Simulation summary

1. ZrCuGe (P4/nmm), (001) surface, 13.3 Å film: r2SCAN average nearest-neighbor distance ⟨dNN⟩ 2.593 Å, separation of the film's two opposite outermost atomic planes 10.81 Å, separation of the closest pair of atoms 2.458 Å
2. ordered W0.5Mo0.5SiC2(11-20) surface (P3m1), 7.7 Å thin film: r2SCAN valence band maximum below the vacuum level 4.83 eV
3. Au6In (P4/mmm), substitutional Pb on the In site (Pb_In), on 1 of 4 sublattice sites: PET-MAD-S 1.6 (machine-learned potential) energy of substitution 0.89 eV
4. ZrPdAs (P63/mmc), substitutional Zn on the Pd site (Zn_Pd), on 1 of 12 sublattice sites: MACE-MPA-0 (machine-learned potential) energy of substitution 1.05 eV
5. Sr2AuIn3 (Cm), substitutional Tl on the In site (Tl_In) (site 3 of 3), on 1 of 12 sublattice sites: mBEEF electronic density of states near the Fermi level (within about 0.4 eV) 0.438 states/eV per atom
6. Ga2Al2BAs5 (R3m): WC calculated widest band gap in the vicinity of the Fermi level 0.268 eV, calculated gap between the highest occupied and lowest unoccupied levels 0.268 eV
7. CdI2-type SiS2, substitutional Fe on the Si site (Fe_Si), on 1 of 9 sublattice sites: vdW-DF-cx net spin magnetization integrated over the cell 2 Bohr magnetons, largest atomic spin magnetic moment 1.778 Bohr magnetons
8. Mg4Au2Sn (R-3m), substitutional In on the Sn site (In_Sn), on 1 of 4 sublattice sites: LDA (remark: doubtful: it includes the strain energy of another functional's geometry) energy of substitution -0.10 eV
9. VNi2Al (P4/mmm): r2SCAN length of lattice vector a 2.648 Å, c lattice constant 6.680 Å
10. TaPd2Cu (I4/mmm): rev-vdW-DF2 V/N 14.7 Å^3/atom
11. Sc2Ru3Al(1 0 0) surface (Cmmm), 10.8 Å thin film: r2SCAN electronic density of states near the Fermi level (within about 0.2 eV) 0.883 states/eV per atom
12. As2Se3, substitutional Si on the As site (Si_As) (6-fold site) in a sheet, x_Si = 12.5%: r2SCAN calculated widest band gap in the vicinity of the Fermi level 0.595 eV, calculated gap between the highest occupied and lowest unoccupied levels 0.000 eV
13. LiInW2O8 (C2/c), substitutional Na on the Li site (Na_Li), on 1 of 4 sublattice sites: PBEsol energy of substitution 0.44 eV
14. CdIn2O4 (I41/amd), substitutional Te on the Cd site (Te_Cd), on 1 of 4 sublattice sites: r2SCAN length of lattice vector a 6.565 Å, c lattice constant 9.273 Å, average distance from the dopant site to its 4 nearest neighbors 2.376 Å, relative change in mean atomic volume 2.634 %
15. CuAsSe (Pnma), neutral Cu self-interstitial (Cu_i), 24-atom supercell, referenced to the pure elements: PBEsol ΔEf 1.13 eV
16. Ga3Al5N7P (P3m1), substitutional Si on the Al site (Si_Al) (site 2 of 5), on 1 of 15 sublattice sites: HISS calculated gap between the highest occupied and lowest unoccupied levels 0.000 eV, largest atomic spin magnetic moment 0.056 Bohr magnetons
17. Zr3CP(1 0 0) surface (Cmcm), 6.9 Å thin film: PBEsol work function Φ 3.35 eV
18. MgY4Zn2Al(10-10) surface (R-3m), 7.3 Å thin film: HSE06 work function Φ 3.33 eV
19. AgCu2BiF8 (I422), neutral Ag antisite on the Cu site (Ag_Cu), periodic cell with 24 atoms: HSE06 calculated gap between the highest occupied and lowest unoccupied levels 1.620 eV, net spin magnetization integrated over the cell 2 Bohr magnetons, largest atomic spin magnetic moment 0.824 Bohr magnetons
20. Y3Zn2Ga, (110) film, ~8 Å thick, outermost Ga replaced by Sn: PBEsol calculated band gap 0.00 eV
21. Au4InSn2 (Pbam), Zn substituting for In, 1 in 4: r²SCAN+rVV10 (remark: doubtful) electronic density of states near the Fermi level (within about 0.4 eV) 0.285 states/eV per atom
22. Ba5Mg4In4(1 0 1) surface (C2/m), 14.1 Å thin film: r2SCAN average nearest-neighbor distance ⟨dNN⟩ 3.153 Å, separation of the film's two opposite outermost atomic planes 13.06 Å, separation of the closest pair of atoms 2.827 Å
23. CaZn11 (I41/amd), substitutional Mg on the Zn site (Mg_Zn) (site 1 of 3), on 1 of 22 sublattice sites: LDA (remark: doubtful: it includes the strain energy of another functional's geometry) energy of substitution -0.24 eV
24. Ba2Au6ZnGa(11-20) surface (R-3m), 10.3 Å thin film: PBEsol work function Φ 4.15 eV